| compound | system | functional | remark | result |
|---|---|---|---|---|
| clean amorphous InGaZnO4 | surface In atom (bonded to 3 O, and to N of the adsorbate; 0.7 Å below the adsorbate-free surface's top heavy atom) beside intact adsorbed SiH3(NiPr2), adsorbed at a surface density of 0.86 × 10¹⁴ per cm² | HSE06 ΔSCF on r²SCAN+rVV10 geometries | its lab check passed, but had no case like this; one small patch, and a learned potential made the glass; partly dissociated, with a bond stretched by over 18%; at best metastable, as a reacted form is lower; a bond of the surface opens | core-level In 3d5/2 binding-energy shift (relative to the substrate's own line) 0.62 eV |
| fluorinated bixbyite In2O3(111), with 10.1 F per nm² | surface In atom (bonded to 3 O and 4 F; 1.9 Å below the surface's top heavy atom) | PBEsol ΔSCF on r²SCAN+rVV10 geometries | its lab check passed, but had no case like this; one of several forms of this termination | core-level In 3d5/2 binding-energy shift (relative to the substrate's own line) 0.59 eV |
| a-SiO2 (4.1 OH/nm²) | In atom (bonded to 3 C, and to O of the surface) of intact adsorbed InMe3, adsorbed at a surface density of 0.69 × 10¹⁴ per cm² | r²SCAN ΔSCF on r²SCAN+rVV10 geometries | not checked against measurements; one small patch, and a learned potential made the glass; the surface is metastable, as it has a lower form | core-level In 3d5/2 binding-energy shift (relative to In bonded to 3 C in gaseous InMe3) -0.81 eV; initial-state part of the In 3d5/2 shift (relative to In bonded to 3 C in gaseous InMe3) -0.08 eV; final-state (screening) part of the In 3d5/2 shift (relative to In bonded to 3 C in gaseous InMe3) -0.73 eV |
| pristine InP(110) | surface In atom (bonded to 3 P, and to Cl of the adsorbate; 0.3 Å below the adsorbate-free surface's top heavy atom) beside the adsorbed product of the step MoO2Cl2 → MoO2Cl* + Cl*, adsorbed at a surface density of 0.68 × 10¹⁴ per cm² | HSE06 ΔSCF on r²SCAN+rVV10 geometries | its lab check passed, but had no case like this; the product may have lower forms | core-level In 3d5/2 binding-energy shift (relative to the substrate's own line) 0.19 eV |
| Si(100)-(2×1) with two F atoms per dimer, one at each end | In atom (in C2H6In; bonded to 2 C, and to F of the surface) of reacted InMe3 (split into C2H6FIn (with F from the slab, with no bond to the surface) and CH3 (on Si)), adsorbed at a surface density of 0.85 × 10¹⁴ per cm² | PBEsol ΔSCF on r²SCAN+rVV10 geometries | not checked against measurements; other products may be lower | core-level In 3d5/2 binding-energy shift (relative to In bonded to 3 C in gaseous InMe3) 0.55 eV |